Simulation summary

crystal & space group & case & functional & result & expt. \\
\hline
Ca4InIr & F-43m & - & GGA-PBEsol & computed band gap 0.00 eV & - \\
Ag8BiCs20Cu2Ta9Te40 & F222 & - & r2SCAN+rVV10 & energy of formation -0.77 eV per atom & - \\
Pt2W & Immm & - & r2SCAN meta-GGA & shear modulus 149 GPa; Young's modulus 386 GPa & - \\
AgCd4InSe4Te2 & C2 & - & r2SCAN+rVV10 & shear modulus 14 GPa; Young's modulus 38 GPa & - \\
CW2 & Pnnm & - & r2SCAN meta-GGA & density 16.91 g/cm³; energy above competing phases 116 meV/atom; cohesive energy 7.85 eV/atom; states at Fermi level 0.47 per eV per atom & CW2 (hexagonal close-packed, P63/mmc): density = 17.34 g/cm³ (X-ray density); CW2 (hexagonal): cohesive energy = 8.44 eV per atom (atomization energy from thermochemical data at 298 K) \\
Ge4Zr5 & P41212 & - & r2SCAN meta-GGA & bulk modulus 132 GPa & - \\
NbPdTe5 & Pnma & neutral vacant Nb site, Nb-rich limit & r2SCAN+rVV10 & defect formation energy 4.06 eV & - \\
AlCo8Ga3Ta4 & Pm-3m & - & r2SCAN meta-GGA & net moment 0.50 μB per atom & - \\